Relaxed structures from a DFT study of Si substituting for Al at the coincidence interface of Al-terminated θ-CuAl2(001) with Ta-terminated WC-type TaN(0001)

They can include metastable forms and reference structures, such as a clean host or a free molecule. Learned potentials proposed many of the starting structures, and made any amorphous part.

A periodic cell (Al61Cu31N45SiTa60), relaxed in r2SCAN with the first 48 atoms held:
198
Lattice="6.0007 6.0007 0 -12.0015 6.0007 0 -0.9272 -0.064 23.9931" pbc="T T T"
Cu -1.676 2.666 0.045
Cu 0.016 4.354 0.049
Al -8.408 5.082 0.227
Al -3.831 6.52 0.214
Al -1 6.489 0.239
Al 1.745 6.916 0.224
Al -7.107 9.763 0.186
Al -3.812 3.678 0.258
Al -6.543 7.135 0.324
Al -4.467 9.224 0.326
Al 0.644 2.031 0.43
Al 2.367 4.183 0.426
Al 4.484 6.301 0.42
Al -0.233 8.9 1.346
N -9.531 5.256 20.32
N -7.523 7.259 20.347
N -5.535 9.249 20.348
N -1.137 2.862 20.418
N -3.934 3.651 20.368
N -6.737 4.447 20.389
N 0.883 4.844 20.41
N -1.928 5.659 20.368
N -12.331 6.046 20.366
N -4.745 6.469 20.356
N 2.879 6.842 20.411
N 0.071 7.654 20.395
N -10.321 8.055 20.365
N -2.721 8.462 20.39
N -8.333 10.058 20.376
Ta -4.314 2.047 21.843
Ta -5.137 4.861 21.806
Ta -7.973 5.676 21.791
Ta -0.339 6.023 21.839
Ta -10.721 6.429 21.774
Ta -3.154 6.846 21.805
Ta -8.712 8.436 21.81
Ta -3.969 9.682 21.793
Ta -6.727 10.421 21.815
Ta -1.525 1.22 21.89
Ta 0.488 3.234 21.888
Ta -2.366 4.076 21.852
Ta 2.478 5.23 21.939
Ta -5.948 7.657 21.87
Ta -1.124 8.832 21.93
Cu -6.841 4.748 23.86
Cu -3.059 8.53 23.858
Cu -11.805 5.641 23.961
Cu -9.945 7.494 23.956
Cu -5.772 10.879 1.936
Cu -2.845 2.018 1.96
Cu 0.63 5.499 2.021
Cu -8.211 8.454 1.955
Cu -5.326 5.334 2.058
Cu -2.571 8.086 2.103
Al -1.325 3.985 2.448
Al -9.665 6.357 2.524
Al -0.555 1.194 2.987
Al 1.494 3.23 3.066
Al -4.558 3.208 3.344
Al -7.695 4.421 3.273
Al -3.258 6.057 3.322
Al -6.418 7.286 3.277
Al -4.473 9.224 3.292
Al -7.673 10.374 3.303
Al 2.505 6.195 3.394
Al -0.488 7.265 3.425
Cu -2.438 2.315 4.311
Cu -8.541 8.136 4.297
Cu -5.451 11.316 4.261
Cu 0.45 5.191 4.434
Cu -5.506 5.276 4.433
Cu -2.499 8.246 4.512
Al -3.386 4.333 5.449
Al -6.525 9.256 5.409
Al 4.464 6.279 5.531
Al -10.561 7.303 5.488
Al -6.444 3.209 5.586
Al 2.546 4.253 5.589
Al -7.579 6.1 5.645
Al 1.441 7.263 5.641
Al -4.564 7.371 5.6
Al -0.416 3.218 5.659
Al -3.521 10.226 5.742
Al -1.528 6.209 5.759
Cu -2.505 2.343 6.705
Cu -8.48 8.179 6.723
Cu -5.556 11.33 6.663
Cu -5.329 5.252 6.796
Cu 0.557 5.235 6.919
Cu -2.432 8.272 6.989
Cu -5.314 8.96 7.495
Al -9.494 6.194 7.936
Al -7.597 10.222 7.909
Al -4.976 2.702 7.984
Al 1.564 3.158 7.962
Al -7.334 4.309 7.97
Al -2.958 4.654 8.038
Al 2.583 6.207 7.995
Al -0.533 1.233 8.08
Al -6.665 7.002 8.251
Al -0.934 6.646 8.409
Al -3.942 7.149 8.504
Cu -0.669 3.89 8.627
Cu -3.467 9.717 8.918
Cu -2.66 2.339 9.006
Cu -5.508 11.066 8.993
Cu -5.22 4.984 9.145
Cu -8.573 8.207 9.202
Al 1.603 2.069 10.817
Al -3.923 3.602 10.811
Al 3.654 4.088 10.782
Al -6.88 4.418 10.809
Al 0.77 4.831 10.771
Al -9.61 5.342 10.815
Al -1.932 5.643 10.815
Al 2.78 6.864 10.822
Al 0 7.646 10.822
Al -5.496 9.299 10.766
Al -0.387 0.128 10.904
Al -1.185 2.869 10.859
Al -4.768 6.497 10.928
Al -2.733 8.381 10.86
Si -7.488 7.217 10.982
Ta -1.548 1.249 13.126
Ta -4.356 2.046 13.109
Ta 0.468 3.244 13.106
Ta -2.339 4.056 13.11
Ta -5.138 4.84 13.136
Ta 2.459 5.242 13.092
Ta -7.934 5.65 13.09
Ta -0.337 6.041 13.13
Ta -10.727 6.448 13.12
Ta -3.132 6.842 13.134
Ta -5.937 7.665 13.099
Ta -8.734 8.453 13.123
Ta -1.137 8.843 13.114
Ta -3.929 9.649 13.128
Ta -6.734 10.448 13.112
N -1.146 2.859 14.586
N -3.946 3.653 14.584
N -6.746 4.455 14.583
N 0.863 4.852 14.58
N -9.537 5.26 14.577
N -1.938 5.658 14.595
N -12.345 6.059 14.579
N -4.745 6.458 14.586
N 2.85 6.853 14.583
N -7.538 7.258 14.572
N 0.053 7.654 14.591
N -10.342 8.064 14.584
N -2.737 8.456 14.588
N -5.542 9.262 14.58
N -8.349 10.063 14.578
Ta -1.539 1.253 16.03
Ta -4.337 2.049 16.03
Ta 0.463 3.253 16.029
Ta -2.336 4.05 16.03
Ta -5.136 4.85 16.025
Ta 2.463 5.253 16.028
Ta -7.935 5.653 16.015
Ta -0.334 6.05 16.034
Ta -10.739 6.456 16.018
Ta -3.134 6.851 16.029
Ta -5.935 7.653 16.018
Ta -8.737 8.456 16.019
Ta -1.134 8.85 16.03
Ta -3.934 9.653 16.017
Ta -6.738 10.457 16.018
N -1.137 2.854 17.491
N -3.936 3.651 17.484
N -6.736 4.45 17.478
N 0.866 4.853 17.493
N -9.536 5.255 17.463
N -1.934 5.653 17.486
N -12.343 6.058 17.474
N -4.737 6.455 17.476
N 2.864 6.853 17.492
N -7.536 7.256 17.466
N 0.065 7.653 17.49
N -10.34 8.061 17.474
N -2.732 8.454 17.48
N -5.538 9.256 17.468
N -8.341 10.06 17.477
Ta -4.332 2.047 18.946
Ta -2.33 4.05 18.942
Ta -5.132 4.849 18.93
Ta -7.929 5.65 18.913
Ta -0.327 6.051 18.947
Ta -10.734 6.455 18.911
Ta -3.129 6.853 18.93
Ta -5.931 7.653 18.922
Ta -8.731 8.455 18.922
Ta -3.928 9.651 18.915
Ta -6.733 10.453 18.923
Ta -1.532 1.253 18.954
Ta 0.468 3.252 18.953
Ta 2.469 5.252 18.956
Ta -1.129 8.851 18.952

A periodic cell (Al61Cu31N45SiTa60), relaxed in r2SCAN with the first 48 atoms held:
198
Lattice="6.0007 6.0007 0 -12.0015 6.0007 0 -0.9272 -0.064 23.9931" pbc="T T T"
Cu -1.676 2.666 0.045
Cu 0.016 4.354 0.049
Al -8.408 5.082 0.227
Al -3.831 6.52 0.214
Al -1 6.489 0.239
Al 1.745 6.916 0.224
Al -7.107 9.763 0.186
Al -3.812 3.678 0.258
Al -6.543 7.135 0.324
Al -4.467 9.224 0.326
Al 0.644 2.031 0.43
Al 2.367 4.183 0.426
Al 4.484 6.301 0.42
Al -0.233 8.9 1.346
N -9.531 5.256 20.32
N -7.523 7.259 20.347
N -5.535 9.249 20.348
N -1.137 2.862 20.418
N -3.934 3.651 20.368
N -6.737 4.447 20.389
N 0.883 4.844 20.41
N -1.928 5.659 20.368
N -12.331 6.046 20.366
N -4.745 6.469 20.356
N 2.879 6.842 20.411
N 0.071 7.654 20.395
N -10.321 8.055 20.365
N -2.721 8.462 20.39
N -8.333 10.058 20.376
Ta -4.314 2.047 21.843
Ta -5.137 4.861 21.806
Ta -7.973 5.676 21.791
Ta -0.339 6.023 21.839
Ta -10.721 6.429 21.774
Ta -3.154 6.846 21.805
Ta -8.712 8.436 21.81
Ta -3.969 9.682 21.793
Ta -6.727 10.421 21.815
Ta -1.525 1.22 21.89
Ta 0.488 3.234 21.888
Ta -2.366 4.076 21.852
Ta 2.478 5.23 21.939
Ta -5.948 7.657 21.87
Ta -1.124 8.832 21.93
Cu -6.841 4.748 23.86
Cu -3.059 8.53 23.858
Cu -11.805 5.641 23.961
Cu -9.945 7.494 23.956
Cu -8.246 8.469 1.948
Cu -5.809 10.907 1.932
Cu -2.871 2.041 1.961
Cu 0.595 5.534 2.006
Cu -5.391 5.365 2.065
Cu -2.618 8.118 2.096
Al -1.371 4.022 2.439
Al -9.712 6.372 2.523
Al -0.602 1.229 2.992
Al 1.431 3.257 3.042
Al -4.609 3.234 3.349
Al -7.741 4.432 3.26
Al 4.273 4.392 3.286
Al -3.312 6.076 3.315
Al -6.483 7.307 3.287
Al -4.531 9.245 3.277
Al 2.451 6.222 3.395
Al -0.542 7.298 3.42
Cu -2.507 2.342 4.315
Cu -8.63 8.149 4.277
Cu -5.536 11.322 4.257
Cu 0.368 5.215 4.399
Cu -5.585 5.296 4.439
Cu -2.563 8.273 4.501
Al -6.633 9.256 5.418
Al -3.476 4.359 5.458
Al 4.378 6.3 5.526
Al -10.672 7.318 5.456
Al -6.529 3.245 5.597
Al -0.504 3.257 5.642
Al 2.449 4.28 5.558
Al -7.677 6.123 5.641
Al 1.36 7.301 5.626
Al -4.639 7.4 5.565
Al -1.614 6.237 5.739
Al -3.609 10.251 5.723
Cu -2.588 2.372 6.707
Cu -8.636 8.193 6.695
Cu -5.663 11.341 6.655
Cu -5.421 5.305 6.807
Cu 0.456 5.288 6.879
Cu -2.522 8.301 6.981
Cu -5.328 9.002 7.447
Al 1.401 3.197 7.881
Al -9.598 6.16 7.918
Al -7.703 10.18 7.91
Al -5.05 2.738 7.978
Al -7.408 4.335 8.001
Al -3.039 4.682 8.041
Al 2.499 6.221 7.973
Al -0.629 1.225 8.087
Al -6.805 7.114 8.161
Al -1.021 6.705 8.386
Al -4.047 7.171 8.483
Cu -0.752 3.981 8.659
Cu -3.538 9.706 8.945
Cu -2.732 2.356 9.007
Cu -5.618 11.025 8.998
Cu -5.288 5.026 9.154
Cu -8.816 8.215 9.176
Al 0.797 4.782 10.737
Al -1.186 2.86 10.84
Al -3.937 3.616 10.816
Al -6.901 4.404 10.835
Al -9.601 5.339 10.813
Al -1.89 5.614 10.799
Al 2.782 6.85 10.823
Al 0.007 7.634 10.817
Al -5.462 9.264 10.785
Al -8.295 10.054 10.779
Al -0.329 0.202 10.897
Al -4.734 6.503 10.944
Al -7.458 7.19 10.872
Al -2.717 8.364 10.857
Si -10.258 8.05 11.028
Ta -1.536 1.244 13.129
Ta -4.343 2.041 13.11
Ta 0.483 3.237 13.1
Ta -2.326 4.051 13.106
Ta -5.129 4.837 13.137
Ta 2.479 5.238 13.09
Ta -7.92 5.643 13.109
Ta -0.319 6.031 13.12
Ta -10.709 6.441 13.132
Ta -3.115 6.834 13.139
Ta -5.924 7.661 13.113
Ta -8.706 8.45 13.149
Ta -1.126 8.833 13.12
Ta -3.916 9.647 13.136
Ta -6.715 10.453 13.106
N -1.133 2.855 14.583
N -3.937 3.651 14.585
N -6.736 4.45 14.587
N 0.876 4.845 14.577
N -9.528 5.257 14.589
N -1.924 5.652 14.593
N -12.333 6.059 14.586
N -4.734 6.454 14.59
N 2.86 6.849 14.581
N -7.523 7.252 14.59
N 0.064 7.647 14.59
N -10.33 8.062 14.587
N -2.728 8.451 14.593
N -5.53 9.263 14.586
N -8.333 10.066 14.584
Ta -1.531 1.251 16.031
Ta -4.33 2.046 16.03
Ta 0.471 3.251 16.029
Ta -2.328 4.047 16.029
Ta -5.127 4.846 16.027
Ta 2.472 5.251 16.028
Ta -7.925 5.65 16.023
Ta -0.325 6.046 16.032
Ta -10.73 6.454 16.026
Ta -3.125 6.847 16.031
Ta -5.925 7.651 16.024
Ta -8.727 8.454 16.027
Ta -1.126 8.846 16.033
Ta -3.926 9.65 16.023
Ta -6.729 10.455 16.022
N -1.131 2.853 17.491
N -3.93 3.648 17.484
N -6.73 4.448 17.48
N 0.872 4.851 17.493
N -9.53 5.253 17.468
N -1.927 5.65 17.486
N -12.338 6.057 17.477
N -4.731 6.452 17.478
N 2.87 6.851 17.492
N -7.529 7.255 17.472
N 0.071 7.65 17.49
N -10.334 8.06 17.477
N -2.725 8.451 17.482
N -5.532 9.255 17.471
N -8.335 10.06 17.48
Ta -4.328 2.046 18.947
Ta -2.327 4.049 18.942
Ta -5.129 4.848 18.93
Ta -7.926 5.648 18.916
Ta -0.324 6.05 18.947
Ta -10.731 6.454 18.914
Ta -3.126 6.851 18.931
Ta -5.928 7.652 18.924
Ta -8.728 8.454 18.925
Ta -3.925 9.649 18.917
Ta -6.73 10.453 18.925
Ta -1.529 1.252 18.954
Ta 0.471 3.252 18.953
Ta 2.472 5.251 18.956
Ta -1.126 8.849 18.953

A periodic cell (Al61Cu31N45SiTa60), relaxed in r2SCAN with the first 48 atoms held:
198
Lattice="6.0007 6.0007 0 -12.0015 6.0007 0 -0.9272 -0.064 23.9931" pbc="T T T"
Cu -1.676 2.666 0.045
Cu 0.016 4.354 0.049
Al -8.408 5.082 0.227
Al -3.831 6.52 0.214
Al -1 6.489 0.239
Al 1.745 6.916 0.224
Al -7.107 9.763 0.186
Al -3.812 3.678 0.258
Al -6.543 7.135 0.324
Al -4.467 9.224 0.326
Al 0.644 2.031 0.43
Al 2.367 4.183 0.426
Al 4.484 6.301 0.42
Al -0.233 8.9 1.346
N -9.531 5.256 20.32
N -7.523 7.259 20.347
N -5.535 9.249 20.348
N -1.137 2.862 20.418
N -3.934 3.651 20.368
N -6.737 4.447 20.389
N 0.883 4.844 20.41
N -1.928 5.659 20.368
N -12.331 6.046 20.366
N -4.745 6.469 20.356
N 2.879 6.842 20.411
N 0.071 7.654 20.395
N -10.321 8.055 20.365
N -2.721 8.462 20.39
N -8.333 10.058 20.376
Ta -4.314 2.047 21.843
Ta -5.137 4.861 21.806
Ta -7.973 5.676 21.791
Ta -0.339 6.023 21.839
Ta -10.721 6.429 21.774
Ta -3.154 6.846 21.805
Ta -8.712 8.436 21.81
Ta -3.969 9.682 21.793
Ta -6.727 10.421 21.815
Ta -1.525 1.22 21.89
Ta 0.488 3.234 21.888
Ta -2.366 4.076 21.852
Ta 2.478 5.23 21.939
Ta -5.948 7.657 21.87
Ta -1.124 8.832 21.93
Cu -6.841 4.748 23.86
Cu -3.059 8.53 23.858
Cu -11.805 5.641 23.961
Cu -9.945 7.494 23.956
Cu -8.229 8.468 1.945
Cu -5.785 10.907 1.936
Cu -2.857 2.022 1.954
Cu 0.608 5.518 2.012
Cu -5.346 5.354 2.055
Cu -2.592 8.094 2.097
Al -1.368 4.019 2.446
Al -9.68 6.369 2.519
Al -0.568 1.225 2.991
Al 1.458 3.248 3.048
Al -4.573 3.232 3.335
Al -7.709 4.426 3.261
Al -3.266 6.049 3.317
Al -6.437 7.303 3.267
Al -4.491 9.246 3.278
Al -7.691 10.387 3.288
Al 2.479 6.202 3.387
Al -0.508 7.29 3.423
Cu -2.477 2.316 4.301
Cu -8.577 8.141 4.266
Cu -5.486 11.329 4.264
Cu 0.415 5.218 4.419
Cu -5.532 5.292 4.427
Cu -2.526 8.253 4.497
Al -6.553 9.255 5.394
Al -3.432 4.327 5.467
Al 4.427 6.275 5.533
Al -10.594 7.312 5.479
Al -6.486 3.24 5.582
Al -0.459 3.224 5.572
Al 2.494 4.266 5.553
Al -7.615 6.113 5.629
Al 1.393 7.285 5.622
Al -4.589 7.38 5.567
Al -1.571 6.219 5.75
Al -3.542 10.245 5.726
Cu -2.534 2.328 6.684
Cu -8.536 8.205 6.662
Cu -5.581 11.343 6.666
Cu -5.371 5.28 6.795
Cu 0.508 5.247 6.893
Cu -2.462 8.297 6.971
Cu -5.276 8.984 7.437
Al -4.898 2.807 7.911
Al 1.456 3.141 7.875
Al -7.637 10.246 7.868
Al -7.339 4.31 7.996
Al -2.851 4.701 8.014
Al -9.509 6.202 7.956
Al 2.539 6.259 7.969
Al -0.558 1.233 8.107
Al -6.705 7.065 8.157
Al -0.906 6.8 8.369
Al -3.968 7.155 8.482
Cu -0.544 4.216 8.898
Cu -3.484 9.701 8.918
Cu -2.617 2.4 8.996
Cu -5.536 11.03 8.995
Cu -5.197 5.004 9.143
Cu -8.636 8.283 9.096
Al 1.653 2.056 10.806
Al -3.904 3.608 10.815
Al -6.868 4.419 10.825
Al -9.596 5.295 10.832
Al -1.874 5.64 10.793
Al 2.774 6.86 10.794
Al 0.012 7.667 10.832
Al -5.471 9.259 10.782
Al -8.312 10.056 10.76
Al -0.369 0.134 10.901
Al -1.173 2.845 10.876
Al -4.734 6.508 10.935
Al -7.479 7.189 10.864
Al -2.707 8.376 10.86
Si 0.708 4.796 10.972
Ta -1.546 1.239 13.127
Ta -4.348 2.042 13.111
Ta 0.474 3.227 13.12
Ta -2.33 4.047 13.118
Ta -5.129 4.838 13.136
Ta 2.465 5.236 13.083
Ta -7.926 5.643 13.098
Ta -0.328 6.036 13.137
Ta -10.721 6.442 13.119
Ta -3.116 6.835 13.135
Ta -5.929 7.658 13.106
Ta -8.726 8.446 13.136
Ta -1.128 8.84 13.124
Ta -3.922 9.642 13.139
Ta -6.729 10.443 13.11
N -1.141 2.85 14.591
N -3.941 3.649 14.585
N -6.739 4.452 14.587
N 0.867 4.845 14.581
N -9.535 5.256 14.582
N -1.931 5.653 14.6
N -12.34 6.053 14.582
N -4.737 6.454 14.588
N 2.854 6.845 14.582
N -7.533 7.255 14.58
N 0.06 7.653 14.596
N -10.335 8.055 14.59
N -2.73 8.45 14.594
N -5.538 9.261 14.584
N -8.344 10.059 14.578
Ta -1.535 1.248 16.033
Ta -4.333 2.046 16.032
Ta 0.466 3.248 16.034
Ta -2.332 4.045 16.033
Ta -5.131 4.847 16.027
Ta 2.467 5.249 16.029
Ta -7.931 5.65 16.018
Ta -0.33 6.047 16.038
Ta -10.735 6.452 16.021
Ta -3.129 6.847 16.032
Ta -5.93 7.651 16.021
Ta -8.732 8.452 16.022
Ta -1.129 8.847 16.035
Ta -3.931 9.65 16.021
Ta -6.735 10.453 16.02
N -1.135 2.851 17.494
N -3.933 3.648 17.486
N -6.733 4.449 17.48
N 0.869 4.85 17.494
N -9.533 5.253 17.465
N -1.931 5.65 17.488
N -12.34 6.055 17.476
N -4.734 6.453 17.477
N 2.866 6.85 17.493
N -7.533 7.254 17.469
N 0.068 7.651 17.492
N -10.337 8.058 17.477
N -2.728 8.452 17.482
N -5.535 9.254 17.47
N -8.338 10.058 17.478
Ta -4.33 2.046 18.948
Ta -2.329 4.048 18.943
Ta -5.13 4.848 18.93
Ta -7.928 5.648 18.915
Ta -0.326 6.05 18.948
Ta -10.733 6.453 18.913
Ta -3.127 6.851 18.931
Ta -5.93 7.652 18.923
Ta -8.73 8.453 18.924
Ta -3.927 9.65 18.916
Ta -6.732 10.452 18.924
Ta -1.531 1.251 18.955
Ta 0.469 3.251 18.955
Ta 2.471 5.25 18.957
Ta -1.127 8.849 18.953

A periodic cell (Al61Cu31N45SiTa60), relaxed in r2SCAN with the first 48 atoms held:
198
Lattice="6.0007 6.0007 0 -12.0015 6.0007 0 -0.9272 -0.064 23.9931" pbc="T T T"
Cu -1.676 2.666 0.045
Cu 0.016 4.354 0.049
Al -8.408 5.082 0.227
Al -3.831 6.52 0.214
Al -1 6.489 0.239
Al 1.745 6.916 0.224
Al -7.107 9.763 0.186
Al -3.812 3.678 0.258
Al -6.543 7.135 0.324
Al -4.467 9.224 0.326
Al 0.644 2.031 0.43
Al 2.367 4.183 0.426
Al 4.484 6.301 0.42
Al -0.233 8.9 1.346
N -9.531 5.256 20.32
N -7.523 7.259 20.347
N -5.535 9.249 20.348
N -1.137 2.862 20.418
N -3.934 3.651 20.368
N -6.737 4.447 20.389
N 0.883 4.844 20.41
N -1.928 5.659 20.368
N -12.331 6.046 20.366
N -4.745 6.469 20.356
N 2.879 6.842 20.411
N 0.071 7.654 20.395
N -10.321 8.055 20.365
N -2.721 8.462 20.39
N -8.333 10.058 20.376
Ta -4.314 2.047 21.843
Ta -5.137 4.861 21.806
Ta -7.973 5.676 21.791
Ta -0.339 6.023 21.839
Ta -10.721 6.429 21.774
Ta -3.154 6.846 21.805
Ta -8.712 8.436 21.81
Ta -3.969 9.682 21.793
Ta -6.727 10.421 21.815
Ta -1.525 1.22 21.89
Ta 0.488 3.234 21.888
Ta -2.366 4.076 21.852
Ta 2.478 5.23 21.939
Ta -5.948 7.657 21.87
Ta -1.124 8.832 21.93
Cu -6.841 4.748 23.86
Cu -3.059 8.53 23.858
Cu -11.805 5.641 23.961
Cu -9.945 7.494 23.956
Cu -8.212 8.424 1.938
Cu -5.764 10.879 1.942
Cu -2.848 2.018 1.969
Cu 0.6 5.519 2.004
Cu -5.336 5.314 2.059
Cu -2.618 8.049 2.114
Al -1.361 4 2.44
Al -9.678 6.313 2.545
Al -0.573 1.179 2.99
Al 1.451 3.206 2.989
Al -7.724 10.376 3.23
Al -7.741 4.313 3.287
Al -6.476 7.228 3.277
Al -4.522 9.183 3.31
Al -4.588 3.183 3.357
Al -3.291 5.981 3.351
Al 2.454 6.193 3.388
Al -0.546 7.257 3.439
Cu -8.634 8.072 4.246
Cu -2.489 2.283 4.333
Cu -5.506 11.277 4.29
Cu 0.385 5.138 4.39
Cu -5.566 5.224 4.425
Cu -2.595 8.145 4.562
Al -6.599 9.232 5.319
Al 2.461 4.151 5.454
Al -3.493 4.252 5.549
Al 4.407 6.201 5.501
Al -10.611 7.223 5.534
Al -7.697 5.998 5.598
Al 1.361 7.232 5.64
Al -4.696 7.303 5.619
Al -0.574 9.132 5.619
Al -0.479 3.165 5.666
Al -1.565 6.107 5.763
Al -3.589 10.11 5.827
Cu -2.547 2.216 6.711
Cu -8.481 8.118 6.663
Cu -5.634 11.225 6.726
Cu -5.542 5.146 6.783
Cu 0.553 5.154 6.847
Cu -2.578 8.028 7.102
Cu -5.899 8.865 7.591
Al 4.036 4.399 7.71
Al -4.846 2.904 7.845
Al 1.437 3.03 7.864
Al -2.936 5.014 8.041
Al -0.648 1.187 8.123
Al -7.477 4.065 8.113
Al -9.702 6.193 8.066
Al 2.26 6.378 8.191
Al -6.936 6.739 8.206
Al -0.662 6.745 8.363
Si -4.404 7.215 8.388
Cu -0.687 4.029 8.665
Cu -3.812 9.665 8.783
Cu -2.654 2.522 9.003
Cu -5.271 4.996 9.133
Cu -8.584 8.325 9.079
Cu -5.963 10.9 9.068
Al 3.736 4.132 10.741
Al 1.69 2.09 10.799
Al -3.916 3.662 10.828
Al 0.838 4.881 10.757
Al -9.618 5.258 10.811
Al -1.858 5.659 10.776
Al 2.814 6.944 10.832
Al 0.036 7.664 10.844
Al -2.708 8.461 10.816
Al -5.487 9.225 10.827
Al -0.349 0.24 10.928
Al -1.141 2.91 10.86
Al -6.828 4.46 10.873
Al -4.685 6.534 10.888
Al -7.492 7.196 10.884
Ta -1.535 1.268 13.136
Ta -4.341 2.063 13.112
Ta 0.492 3.254 13.103
Ta -2.321 4.068 13.114
Ta -5.122 4.86 13.137
Ta 2.483 5.26 13.08
Ta -7.928 5.654 13.102
Ta -0.317 6.048 13.126
Ta -10.705 6.46 13.114
Ta -3.107 6.855 13.114
Ta -5.918 7.661 13.105
Ta -8.712 8.467 13.128
Ta -1.123 8.856 13.124
Ta -3.915 9.655 13.137
Ta -6.713 10.461 13.118
N -1.13 2.871 14.588
N -3.934 3.665 14.587
N -6.732 4.464 14.588
N 0.88 4.859 14.576
N -9.532 5.267 14.585
N -1.926 5.67 14.591
N -12.329 6.071 14.582
N -4.727 6.468 14.585
N 2.862 6.864 14.585
N -7.527 7.265 14.579
N 0.065 7.663 14.592
N -10.326 8.074 14.582
N -2.725 8.459 14.588
N -5.532 9.268 14.583
N -8.33 10.074 14.578
Ta -1.528 1.261 16.032
Ta -4.327 2.057 16.031
Ta 0.474 3.261 16.028
Ta -2.326 4.058 16.029
Ta -5.125 4.856 16.027
Ta 2.474 5.261 16.026
Ta -7.926 5.659 16.018
Ta -0.323 6.057 16.032
Ta -10.729 6.463 16.02
Ta -3.124 6.857 16.027
Ta -5.925 7.659 16.019
Ta -8.726 8.462 16.019
Ta -1.124 8.856 16.032
Ta -3.926 9.659 16.021
Ta -6.728 10.464 16.02
N -1.129 2.86 17.491
N -3.929 3.656 17.485
N -6.729 4.455 17.48
N 0.873 4.858 17.492
N -9.53 5.26 17.465
N -1.926 5.658 17.485
N -12.336 6.063 17.475
N -4.73 6.459 17.476
N 2.871 6.858 17.492
N -7.529 7.261 17.468
N 0.072 7.657 17.491
N -10.333 8.066 17.475
N -2.725 8.458 17.48
N -5.531 9.26 17.469
N -8.334 10.065 17.477
Ta -4.328 2.05 18.947
Ta -2.327 4.053 18.942
Ta -5.128 4.852 18.93
Ta -7.926 5.652 18.914
Ta -0.324 6.053 18.946
Ta -10.731 6.457 18.912
Ta -3.125 6.855 18.93
Ta -5.927 7.655 18.922
Ta -8.728 8.457 18.922
Ta -3.925 9.653 18.915
Ta -6.73 10.456 18.924
Ta -1.529 1.256 18.954
Ta 0.471 3.255 18.953
Ta 2.473 5.254 18.955
Ta -1.126 8.853 18.952
